Calculated properties

Electron transport in lithium orthothioborate (No. 62) was studied in HSE06 + spin-orbit coupling, where its thermopower at 900 K for a doping level of 1e+18 cm⁻³ equals -744 μV/K, its thermopower at 900 K for a doping level of 1e+19 cm⁻³ equals -546 μV/K, its thermopower at 900 K for a doping level of 1e+20 cm⁻³ equals -348 μV/K and its thermopower at 900 K for a doping level of 1e+21 cm⁻³ equals -154 μV/K.
RbVO2(SO4)·3H2O (No. 4) was studied in r2SCAN, where its minimum H–O interatomic distance equals 0.97 Å, its minimum S–O interatomic distance equals 1.45 Å, its minimum V–O interatomic distance equals 1.61 Å and its minimum Rb–O interatomic distance equals 2.89 Å.
Within r2SCAN + spin-orbit coupling, Cu2ZnTiS4 (I-42m) (remark: The undoped crystal's own electrons and holes change the coefficient by 10 μV/K or more up to 10¹⁸ per cm³ at 600 K and up to 10¹⁹ at 900 K, and the second set's often at heavier doping and lower temperature too. Those values, of which some even have their sign reversed, hang on the gap, and on giving electrons and holes the same relaxation time. r2SCAN usually makes a gap too narrow. HSE06 gives these bands a gap of 1.64 eV) is found to have an intrinsic S at 600 K of -198 μV/K and an intrinsic S at 900 K of -147 μV/K.
In7AlP8 (No. 216) was studied in r2SCAN, where its hole Fröhlich coupling constant equals 0.34 and its electron polaron coupling constant α equals 0.15.
Within r2SCAN, NaBa3PdO6 (No. 167) is found to have an rms vibrational amplitude of sodium along a single axis at T = 0 K of 0.062 Å, an rms vibrational amplitude of barium along a single axis at T = 0 K of 0.036 Å, an rms vibrational amplitude of palladium along a single axis at T = 0 K of 0.031 Å and an rms vibrational amplitude of oxygen along a single axis at T = 0 K of 0.060 Å.
ferrous dihydrogen pyrophosphate (No. 15) was studied in r2SCAN+U, where its max. phonon frequency equals 2935 cm-1, its highest zone-center longitudinal optical phonon frequency equals 2935 cm-1, its arithmetic mean of the phonon frequencies equals 691 cm-1, its θD (from mean phonon frequency) equals 1325 K, its max. phononic bandgap width equals 1371 cm-1 and its ZPVE equals 128.5 meV/atom.
Within HSE06 + spin-orbit coupling, hole carriers in YAgSe2 (No. 19) is found to have a thermopower at 600 K for a doping level of 1e+18 cm⁻³ of 512 μV/K, a thermopower at 600 K for a doping level of 1e+19 cm⁻³ of 316 μV/K, a thermopower at 600 K for a doping level of 1e+20 cm⁻³ of 141 μV/K and a thermopower at 600 K for a doping level of 1e+21 cm⁻³ of 60 μV/K.
strontium gallium sulfide (No. 70) (for T = 300 K) was studied in r2SCAN, where its ω at 50% κph accumulation equals 34 cm-1 and its ω at 90% κph accumulation equals 71 cm-1.
Electrons in Ba3Mg2Cu2P4 (P-3m1) was studied in HSE06 + spin-orbit coupling, where its peak thermoelectric power factor per relaxation time at 300 K equals 10 ×10¹⁰ W/(m K² s), its peak thermoelectric power factor per relaxation time at 600 K equals 32 ×10¹⁰ W/(m K² s) and its peak thermoelectric power factor per relaxation time at 900 K equals 59 ×10¹⁰ W/(m K² s).
Gd3(SeO3)4F (P63mc) was studied in r2SCAN and HSE06 (remark: has imaginary modes), where its highest infrared-active longitudinal optical mode frequency equals 882 cm-1.
Within r2SCAN, La2CuS4 (No. 14) is found to have a centroid of the La-projected phonon DOS of 106 cm-1, a centroid of the Cu-projected phonon DOS of 126 cm-1 and a centroid of the S-projected phonon DOS of 227 cm-1.
LaCuSi (No. 194) was studied in r2SCAN, where its ρa(300 K) equals 37 uOhm cm and its c-axis resistivity at 300 K equals 140 uOhm cm.